We ran r2SCAN on Ga₂Cu₃Ca₂ (C2/m, monoclinic) and found that its C44 is 47.3 GPa, its C55 is 27.4 GPa, its C66 is 13.4 GPa, its C15 is -12.9 GPa, its C25 is 0.6 GPa and its C35 is 22.0 GPa.